Calculated properties

Q: What does SCAN give for Cu3VSTe3 (R3m)?
A: The computed bandgap energy is 0.58 eV.

Task: estimate the HSE06+D3(BJ) result for a 2D slab of rhombohedral AgSb2Te4 (R-3m) (2 layers thick).
Answer: computed bandgap energy 0.00 eV

Task: estimate the HISS result for a (101)-oriented slab of SrNi4Sn2 intermetallic (thickness ≈ 8 Å, Cu substituted for the outermost Ni).
Answer: computed bandgap energy 0.00 eV

Q: What does MS0 give for the (100) surface of Mg2YIn3 (Cmmm) (4.5 Å film)?
A: The computed bandgap energy is 0.00 eV.